trigonal Ni-Al compound Ni2Al3 in P-3m1, Be substitutional on Al (Be_{Al}), the lowest of the inequivalent sites by PBEsol on r2SCAN geometries (remark: not checked against measurements) → solution energy (against bulk Be and bulk Al) 0.93 eV